First-principles data

cobalt at the [1-10] tilt Σ11 (113) symmetric coincidence-site-lattice grain boundary in FCC Rh, substituting on the most compressed Rh site, one solute atom per 0.84 nm² by DFT-r2SCAN (remark: this method missed its lab check) -> segregation energy from a substitutional site in bulk Rh (negative if bound) -0.04 eV